Calculated properties

HfAg in P4/nmm, no. 129 was studied in DFT-PBEsol, where its bulk modulus B equals 133 GPa. Co3GaVSe8 in R3m, no. 160 was studied in PET-OMat-S (machine-learned potential), where its bulk modulus B equals 61 GPa. indium antimonide in R3m, no. 160 (on the lattice of BiSb) was studied in vdW-DF-C09, where its bulk modulus B equals 21 GPa. Experiment gives unstrained InSb (zincblende, F-43m) a bulk modulus of 47.4 GPa. Within DFT-PBEsol, Zr4Pd5In in P4/mmm, no. 123 is found to have a bulk modulus B of 135 GPa. calcium metaniobate in C2/m, no. 12 was studied in DFT (r2SCAN), where its bulk modulus B equals 103 GPa. Zr2MnRh in Cmmm, no. 65 was studied in MACE-MPA-0 (machine-learned potential), where its bulk modulus B equals 130 GPa. Tl2MgCl2I2 in I4/mmm, no. 139 (at 1.5 GPa) was studied in MACE-MPA-0 (machine-learned potential), where its bulk modulus B equals 29 GPa. FeNi4Cd3 in P4/mmm was studied in MACE-MPA-0 (machine-learned potential), where its bulk modulus B equals 117 GPa. Within DFT (r2SCAN), Zr3AlSe in Cmcm, no. 63 is found to have a bulk modulus B of 110 GPa. silicon phosphide in R3m, no. 160 was studied in DFT (LDA), where its bulk modulus B equals 43 GPa. Within PET-OMat-S (machine-learned potential), LuCo5 in P6/mmm, no. 191 is found to have a bulk modulus B of 129 GPa. Within DFT (r2SCAN), EuLi4P3 in P4/mmm is found to have a bulk modulus B of 46 GPa.